Simulation summary

- HfO2 in the tetragonal P42/nmc structure with Sm replacing 12.5% of the cations, charge-balanced by vacancies on 3.12% of the O sites, stress-free, one quasi-random Hf28Sm4O62 cell: DFT-PBEsol (remark: not checked against measurements; the tetragonal cell is distorted, and is tetragonal only on average; nearer to cubic than to tetragonal) mean optical dielectric constant 5.08
- splitting of chemisorbed CH3N into adsorbed CH3 and a nitrogen adatom on Al-terminated Al3Ta(110): harmonic transition-state theory on optB88-vdW//rev-vdW-DF2 (remark: the same calculation in rev-vdW-DF2 missed its lab check on barriers) log10 of the forward rate constant in s⁻¹ at 200 °C -6.9, log10 of the forward rate constant in s⁻¹ at 300 °C -3.3, log10 of the forward rate constant in s⁻¹ at 400 °C -0.7, base-10 logarithm of the per-site reverse rate constant in s⁻¹ at 300 °C and unit coverages -3.2
- gas-phase dissociative ionization e⁻ + IrMeCl2 → IrCl2 + CH3⁺ + 2 e⁻: B2GP-PLYP-D3(BJ)//ωB97X-D3(BJ) (remark: not checked against measurements) Eth (thermochemical, 0 K) 12.16 eV
- porous organosilica glass (SiCOH) with Me/Si = 2/3 (simulation cell: Si27C18O45H54), reaction Si-O + NH3 → Si-NH2 + H-O of one molecule with one Si-O bond, mean over 3 typical bonds: PBE0-D3(BJ) on r²SCAN+rVV10 geometries (remark: the same calculation in r2SCAN+rVV10 missed its lab check on reaction energies; the glass is a bond-switching model) reaction energy relative to the gas-phase molecule and the pristine glass (negative = exothermic) 0.54 eV